DFT results

Task: estimate the r²SCAN+rVV10 result for monoclinic SiAs.
Answer: elastic tensor component C44 27.9 GPa, elastic tensor component C55 21.1 GPa, elastic tensor component C66 25.4 GPa, elastic tensor component C15 12.4 GPa, elastic tensor component C25 7.4 GPa and elastic tensor component C35 23.6 GPa

Q: What does r²SCAN give for triclinic BaLaF₆ in P-1?
A: The elastic tensor component C24 is -7.1 GPa, the elastic tensor component C25 is 5.7 GPa, the elastic tensor component C26 is 2.3 GPa, the elastic tensor component C34 is -5.7 GPa, the elastic tensor component C35 is 10.6 GPa and the elastic tensor component C36 is 2.4 GPa.

Q: What does r²SCAN give for monoclinic MnFeSi₂ in P2₁?
A: The elastic tensor component C11 is 359 GPa, the elastic tensor component C12 is 114 GPa, the elastic tensor component C13 is 104 GPa, the elastic tensor component C22 is 363 GPa, the elastic tensor component C23 is 106 GPa and the elastic tensor component C33 is 368 GPa.

Q: What does r²SCAN give for monoclinic La₂InGaO₆ in P2₁/c?
A: The elastic tensor component C44 is 90.5 GPa, the elastic tensor component C55 is 77.0 GPa, the elastic tensor component C66 is 67.3 GPa, the elastic tensor component C15 is 1.6 GPa, the elastic tensor component C25 is 8.2 GPa and the elastic tensor component C35 is -12.2 GPa.

Q: What does r²SCAN give for trigonal MnRh₃Ga₂ in P-3m1?
A: The elastic tensor component C11 is 334 GPa, the elastic tensor component C12 is 141 GPa, the elastic tensor component C13 is 132 GPa, the elastic tensor component C33 is 343 GPa, the elastic tensor component C44 is 89.9 GPa and the elastic tensor component C14 is -12.3 GPa.

Task: estimate the r²SCAN result for orthorhombic La₂FeC₄ in Ibam.
Answer: elastic tensor component C11 183 GPa, elastic tensor component C12 93.5 GPa, elastic tensor component C13 51.9 GPa, elastic tensor component C22 164 GPa, elastic tensor component C23 46.2 GPa and elastic tensor component C33 213 GPa

Task: estimate the r²SCAN result for monoclinic PbTi₃O₇ in P2₁/m.
Answer: elastic tensor component C11 234 GPa, elastic tensor component C12 114 GPa, elastic tensor component C13 81.5 GPa, elastic tensor component C22 316 GPa, elastic tensor component C23 114 GPa and elastic tensor component C33 219 GPa

Task: estimate the r²SCAN result for rhombohedral Ba₆Ru₂ON₆ in R-3.
Answer: elastic tensor component C15 -0.5 GPa

Q: What does r²SCAN give for Sr3Ca2(PO4)3F in P1?
A: The elastic tensor component C44 is 45.6 GPa, the elastic tensor component C55 is 39.0 GPa, the elastic tensor component C66 is 43.4 GPa, the elastic tensor component C14 is 1.0 GPa, the elastic tensor component C15 is -1.2 GPa and the elastic tensor component C16 is -0.7 GPa.

Task: estimate the r²SCAN result for Mn2Ni3IrGa2 in P-4m2.
Answer: elastic tensor component C11 307 GPa, elastic tensor component C12 59.6 GPa, elastic tensor component C13 166 GPa, elastic tensor component C33 211 GPa, elastic tensor component C44 122 GPa and elastic tensor component C66 13.4 GPa

Q: What does r²SCAN+U give for rhombohedral Sr₃PbNiO₆ in R-3c?
A: The elastic tensor component C11 is 190 GPa, the elastic tensor component C12 is 71.8 GPa, the elastic tensor component C13 is 55.1 GPa, the elastic tensor component C33 is 251 GPa, the elastic tensor component C44 is 52.1 GPa and the elastic tensor component C14 is 10.8 GPa.

Task: estimate the r²SCAN+U result for triclinic Ni₂CoSbO₆ in P1.
Answer: elastic tensor component C44 79.7 GPa, elastic tensor component C55 84.9 GPa, elastic tensor component C66 89.3 GPa, elastic tensor component C14 1.5 GPa, elastic tensor component C15 -4.0 GPa and elastic tensor component C16 1.7 GPa

Q: What does r²SCAN give for orthorhombic Mn₃B in Cmcm?
A: The elastic tensor component C44 is 122 GPa, the elastic tensor component C55 is 168 GPa and the elastic tensor component C66 is 143 GPa.

Q: What does r²SCAN give for monoclinic CsReOF₆ in P2₁/c?
A: The elastic tensor component C11 is 31.3 GPa, the elastic tensor component C12 is 10.0 GPa, the elastic tensor component C13 is 11.4 GPa, the elastic tensor component C22 is 18.3 GPa, the elastic tensor component C23 is 11.2 GPa and the elastic tensor component C33 is 23.7 GPa.

Q: What does r²SCAN give for hexagonal ScPdSn in P-62m?
A: The elastic tensor component C11 is 192 GPa, the elastic tensor component C12 is 84.8 GPa, the elastic tensor component C13 is 86.9 GPa, the elastic tensor component C33 is 135 GPa and the elastic tensor component C44 is 66.3 GPa.

Q: What does r²SCAN give for orthorhombic Cu₃TaSe₂S₂ in Cmm2?
A: The elastic tensor component C44 is 20.2 GPa, the elastic tensor component C55 is 19.8 GPa and the elastic tensor component C66 is 36.2 GPa.

Q: What does r²SCAN give for tetragonal Ta₂MnFe in P4/mmm?
A: The elastic tensor component C11 is 411 GPa, the elastic tensor component C12 is 144 GPa, the elastic tensor component C13 is 153 GPa, the elastic tensor component C33 is 392 GPa, the elastic tensor component C44 is 88.5 GPa and the elastic tensor component C66 is 84.0 GPa.

Task: estimate the r²SCAN+rVV10 result for tetragonal MgMnSe₂ in P-4m2.
Answer: elastic tensor component C11 77.9 GPa, elastic tensor component C12 32.9 GPa, elastic tensor component C13 46.6 GPa, elastic tensor component C33 64.9 GPa, elastic tensor component C44 22.7 GPa and elastic tensor component C66 9.3 GPa

Task: estimate the r²SCAN+rVV10 result for monoclinic BiSbS₃ in C2/m (remark: elastically unstable).
Answer: elastic tensor component C44 15.1 GPa, elastic tensor component C55 23.5 GPa, elastic tensor component C66 0.3 GPa, elastic tensor component C15 8.2 GPa, elastic tensor component C25 -1.8 GPa and elastic tensor component C35 11.8 GPa

Q: What does r²SCAN give for cubic Sc₄As₃ in I-43d?
A: The elastic tensor component C11 is 172 GPa, the elastic tensor component C12 is 50.9 GPa and the elastic tensor component C44 is 41.3 GPa.

Q: What does r²SCAN+rVV10 give for triclinic C₃₆H₃₀N₄ in P-1?
A: The elastic tensor component C45 is 1.1 GPa, the elastic tensor component C46 is -0.1 GPa and the elastic tensor component C56 is 0.3 GPa.

Task: estimate the r²SCAN+rVV10 result for triclinic C₁₂H₁₂CuN₁₀O₆ in P-1.
Answer: elastic tensor component C44 8.9 GPa, elastic tensor component C55 8.6 GPa, elastic tensor component C66 8.6 GPa, elastic tensor component C14 0.0 GPa, elastic tensor component C15 -0.4 GPa and elastic tensor component C16 -1.8 GPa

Task: estimate the r²SCAN result for Sr6RhRu2O12 in C2/m.
Answer: elastic tensor component C11 238 GPa, elastic tensor component C12 123 GPa, elastic tensor component C13 71.7 GPa, elastic tensor component C22 233 GPa, elastic tensor component C23 74.6 GPa and elastic tensor component C33 256 GPa

Q: What does r²SCAN give for monoclinic Rh₃IrSn₄ in Pm?
A: The elastic tensor component C46 is 0.3 GPa.